Computed values

The (100) surface plane of ZrWCoSi$_2$ [I-4m2] (3.7 Å thick film) was studied in HSE, where its magnetic moment equals 0.20 μB/atom.
A neutral missing Zr atom (V$_\text{Zr}$) (site 1 of 2) in Zr$_2$Ti$_2$CrN$_5$ [R3m] (40-atom cell, chemical potentials of the pure elements) was studied in r²SCAN+rVV10 (remark: doubtful: it includes the strain energy of another functional's geometry), where its formation energy equals 2.71 eV.
Pd$_5$Au$_2$Ag [Pbam] was studied in r²SCAN, where its density of states within about 0.4 eV of the Fermi level equals 1.003 states/eV per atom.
A neutral Sb self-interstitial (Sb$_\text{i}$) in La$_2$Pd$_4$BiSb$_3$ [P-4m2] (30-atom cell, chemical potentials of the pure elements) was studied in SevenNet-0 (machine-learned potential) (remark: doubtful), where its formation energy equals 1.11 eV.
Within r²SCAN, Cs$_2$MgBr$_2$Cl$_2$ [I4/mmm] is found to have an elastic constant C33 of 33.13 GPa, an elastic constant C44 of 3.51 GPa, an energy of mixing from Cs2MgCl4 and Cs2MgBr4 in the I4/mmm structure of -13.95 meV/atom, a Poisson's ratio (Hill average) of 0.314, a longitudinal speed of sound in a polycrystal of 2.872 km/s and a transverse speed of sound in a polycrystal of 1.494 km/s.
Within HSE, Sr2VInAl2S8 [P-42m] is found to have a transverse speed of sound in a polycrystal of 2.459 km/s and an elastic Debye temperature of 279.0 K.
Within BLYP, the (10-10) surface of Ir5Pd [P-3m1] (4.7 Å film) (remark: doubtful: it includes the strain energy of another functional's geometry) is found to have a surface energy of 2.10 J/m2.
Within HISS, a neutral missing O atom (V$_\text{O}$) in CdTiTeO$_6$ [P312] (27-atom supercell) is found to have a calculated widest gap near the Fermi level of 3.672 eV and a calculated gap between filled and empty levels of 3.672 eV.
CaIr$_2$Sn$_2$ [Cmme] was studied in r²SCAN, where its lattice constant a equals 6.225 Å, its lattice constant b equals 6.234 Å and its lattice constant c equals 11.04 Å.
Within MACE-MPA-0 (machine-learned potential), a neutral As-on-In antisite (site 5 of 5) in In5GaP4As2 [P3m1] (36-atom cell, from the pure elements) is found to have a formation energy of 1.57 eV.
Within r²SCAN, Ni replacing Zn (Ni$_\text{Zn}$) (next to 4 Au and 4 Zn) in ZrAuZn$_2$ [F-43m] (1 out of 16) is found to have a density of states within about 0.4 eV of the Fermi level of 0.275 states/eV per atom.
A substitutional C dopant (C$_\text{Si}$) in elemental silicon-III (1 out of 64) was studied in r²SCAN, where its substitution energy equals 1.52 eV.
CdSr$_3$CaO$_5$ [Cm] was studied in SevenNet-l3i5 (machine-learned potential), where its volume equals 16.2 Å³/atom.
Within HISS, Ta replacing Nb (Ta$_\text{Nb}$) in NbSe$_4$ [C2/c] (1 out of 6) (remark: doubtful: the cells may differ in a second way, such as a distortion that only some of them made, so their differences needn't come from the stated change) is found to have a density of states within about 0.4 eV of the Fermi level of 0.121 states/eV per atom.
Within r²SCAN, Al replacing Co (Al$_\text{Co}$) in L12 TaCo$_3$ [Pm-3m] (1 out of 24) is found to have a lattice constant a of 3.614 Å, a mean distance from the doped site to its 12 nearest neighbours of 2.589 Å and a change in volume per atom of 1.127 %.
Within HSE, a neutral missing Y atom (V$_\text{Y}$) in YB [R-3m] (28-atom supercell) is found to have a density of states within about 0.4 eV of the Fermi level of 0.560 states/eV per atom.